{"formula": "beta-Si3N4", "sg": "P63/m", "case": "Hf on Si's site next to P on Si's site, charge 0, spin 1/2, about C1 symmetry, nucleus: P with 4 N at 1.57 to 1.67 Å, part of the defect, 3.07 Å from the atom with the most spin", "xc": "r2SCAN on HSE06 geometries", "remark": "this charge is never the stable one", "atomic spin population (Voronoi partitioning) [electrons]": 0.026}
{"formula": "zinc-blende InP", "sg": "F-43m", "case": "C on P's site next to C on P's site, charge +1, spin 1/2, about Cs symmetry, nucleus: In with 3 P at 2.56 to 2.63 Å and 1 In at 3.08 Å, 4.02 Å from the atom with the most spin", "xc": "PBEsol on HSE06 geometries", "remark": "this charge is never the stable one", "atomic spin population (Voronoi partitioning) [electrons]": 0.059}
{"formula": "ferroelectric orthorhombic HfO2", "case": "oxygen vacancy next to carbon substituting for oxygen (V_O–C_O), charge +3, spin 1/2, on the O site with 3 Hf at a mean 2.10 Å and the O site with 4 Hf at a mean 2.18 Å, about C1 symmetry, nucleus: Hf with 6 O at 2.02 to 2.18 Å, 2.99 Å from the atom with the most spin", "xc": "HSE", "remark": "the electron may be partly the host's own", "atomic spin population (Voronoi partitioning) [electrons]": 0.031, "p-orbital spin population in the atom's PAW sphere [electrons]": 0.001, "d-projected spin magnetization within the atom's PAW sphere [electrons]": 0.014}
{"formula": "GaN", "case": "manganese substituting for gallium next to magnesium substituting for gallium (Mn_Ga–Mg_Ga), charge -1, spin 2, about Cs symmetry, nucleus: Mn with 4 N at 1.89 to 2.02 Å, part of the defect and with the most spin", "xc": "DD-PBE0 on HSE06 geometries", "atomic spin population (Voronoi partitioning) [electrons]": 3.757}
{"formula": "GaAs", "case": "gallium on the arsenic site next to carbon substituting for arsenic (Ga_As–C_As), charge 0, spin 1/2, about Cs symmetry, nucleus: Ga with 1 Ga at 2.38 Å and 3 As at 2.45 to 2.47 Å, 2.38 Å from the atom with the most spin", "xc": "HSE", "remark": "probably depends on the cell's size", "atomic spin population (Voronoi partitioning) [electrons]": -0.002, "s-projected spin magnetization within the atom's PAW sphere [electrons]": -0.005, "p-orbital spin population in the atom's PAW sphere [electrons]": -0.007, "d-projected spin magnetization within the atom's PAW sphere [electrons]": 0.006}
{"formula": "BN", "sg": "F-43m", "case": "Fe on B's site, charge -1, spin 2, about D2d symmetry, nucleus: Fe with 4 N at 1.84 Å, part of the defect and with the most spin", "xc": "HSE", "atomic spin population (Voronoi partitioning) [electrons]": 3.346, "s-projected spin magnetization within the atom's PAW sphere [electrons]": 0.020, "p-orbital spin population in the atom's PAW sphere [electrons]": 0.144, "d-projected spin magnetization within the atom's PAW sphere [electrons]": 3.126}
{"formula": "4H-SiC", "sg": "P6_3mc", "case": "hydrogen in an interstitial position next to gallium substituting for silicon (H_i–Ga_Si), 4H polytype, charge -1, spin 1/2, on the quasi-cubic site of Si, about Cs symmetry, nucleus: Si with 4 C at 1.89 to 1.91 Å and 1 H at 2.00 Å, 2.0 Å from the atom with the most spin", "xc": "HSE", "remark": "this charge is never the stable one", "atomic spin population (Voronoi partitioning) [electrons]": 0.015, "s-projected spin magnetization within the atom's PAW sphere [electrons]": 0.004, "p-orbital spin population in the atom's PAW sphere [electrons]": -0.004, "d-projected spin magnetization within the atom's PAW sphere [electrons]": 0.012}
{"formula": "monoclinic ZrO2", "sg": "P21/c", "case": "Ca on Zr's site next to Ta on Zr's site, charge -2, spin 1/2, about C1 symmetry, nucleus: Ta with 7 O at 1.97 to 2.25 Å, part of the defect and with the most spin", "xc": "HSE", "atomic spin population (Voronoi partitioning) [electrons]": 0.640, "s-projected spin magnetization within the atom's PAW sphere [electrons]": 0.077, "p-orbital spin population in the atom's PAW sphere [electrons]": 0.001, "d-projected spin magnetization within the atom's PAW sphere [electrons]": 0.634, "f component of the site's PAW-sphere spin magnetisation [electrons]": 0.001}
{"formula": "cubic Y2O3", "sg": "Ia-3", "case": "hafnium substituting for yttrium next to fluorine substituting for oxygen (Hf_Y–F_O), charge -1, spin 1/2, on the Y site with 6 O at a mean 2.28 Å, about C1 symmetry, nucleus: Y with 5 O at 2.22 to 2.36 Å and 1 F at 2.32 Å, with the most spin", "xc": "r2SCAN on HSE06 geometries", "atomic spin population (Voronoi partitioning) [electrons]": 0.203}
{"formula": "HfZrO4", "sg": "Pc", "case": "W on Hf's site next to interstitial O, polar orthorhombic phase, Hf and Zr in alternate (001) planes, charge -1, spin 1/2, about C1 symmetry, nucleus: W with 7 O at 1.85 to 2.24 Å, part of the defect and with the most spin", "xc": "DD-PBE0 on HSE06 geometries", "atomic spin population (Voronoi partitioning) [electrons]": 0.758}
{"formula": "zincblende Si0.5Ge0.5", "case": "silicon vacancy next to tin substituting for germanium (V_Si–Sn_Ge), an ordered alloy, charge +1, spin 1/2, about Cs symmetry, nucleus: Sn with 3 Si at 2.68 to 2.71 Å, part of the defect, 3.21 Å from the atom with the most spin", "xc": "r2SCAN on HSE06 geometries", "remark": "sensitive to the k-mesh", "atomic spin population (Voronoi partitioning) [electrons]": -0.013}
{"formula": "GaP", "case": "silicon substituting for gallium next to oxygen substituting for phosphorus (Si_Ga–O_P), charge -1, spin 1/2, about C1 symmetry, nucleus: P with 4 Ga at 2.35 to 2.57 Å, 5.22 Å from the atom with the most spin", "xc": "HSE", "remark": "this charge is never the stable one", "atomic spin population (Voronoi partitioning) [electrons]": 0.057, "s-projected spin magnetization within the atom's PAW sphere [electrons]": 0.015, "p-orbital spin population in the atom's PAW sphere [electrons]": 0.012, "d-projected spin magnetization within the atom's PAW sphere [electrons]": 0.004}